{"compound": "GaAl4As4Sb", "space_group": "Imm2", "system": "+1.5% biaxial strain in the (001) plane", "method": "hybrid DFT (HSE06)", "average volume per atom [Å³ per atom]": 24.4}